the reaction Ru(dmbd)(CO)3* → Ru(CO)3* + dmbd* on Ru(10-11), dmbd: 2,3-dimethylbutadiene
functional: harmonic transition-state theory on optB88-vdW//rev-vdW-DF2
remark: the same calculation in rev-vdW-DF2 missed its lab check on barriers; it probably has a faster way to split; only an estimate, as no saddle converged
log10 of the forward rate constant in s⁻¹ at 200 °C: 9.1
log10 of the forward rate constant in s⁻¹ at 300 °C: 10.1
log10 of the forward rate constant in s⁻¹ at 400 °C: 10.8
log10 of the reaction probability per incident gas molecule at 300 °C: 0.0

loss of one I atom from adsorbed MoOI to the Mo(111) surface, leaving MoO* and I*
functional: harmonic transition-state theory on rev-vdW-DF2
remark: this method missed its lab check on barriers
log10 of the forward rate constant in s⁻¹ at 200 °C: 6.5
log10 of the forward rate constant in s⁻¹ at 300 °C: 7.5
log10 of the forward rate constant in s⁻¹ at 400 °C: 8.2
log₁₀(k_−1/s⁻¹), reverse step, per site with θ = 1 for each reacting adsorbate, T = 300 °C: 7.0